DFT results

1. In2O3 (Ia-3) with W on 6.25% of the In sites (1.9×10²¹ cm⁻³), periodic array of neutral dopants, site beside 6 O, at the undoped r2SCAN lattice, site symmetry 2, no spin-orbit coupling: HSE06 on r2SCAN geometries (remark: this method missed its lab check; another form is close in energy, and other methods may prefer it) calculated ΔE_g on doping (host-like band edges) -0.019 eV